Simulation summary

rubidium potassium lutetium bromide (RbK2LuBr6) [R3] / DFT (PBEsol) / elastic constant C44 6.05 GPa / Poisson's ratio (Hill average) 0.351 / longitudinal speed of sound in a polycrystal 2.342 km/s / transverse speed of sound in a polycrystal 1.123 km/s / elastic Debye temperature 111.8 K